Formula  System  Theory  Ground-state Bader charge of Y [e]  Y Bader charge variation ΔQ with respect to the perfect lattice [e]
cubic Y2O3  yttrium-site tin (SnY), charge -1, on the Y site with 6 O at 2.28 Å, atom: Y with 6 O at 2.17 to 2.39 Å, 3.6 Å from the defect  DFT-r2SCAN  2.19  -0.01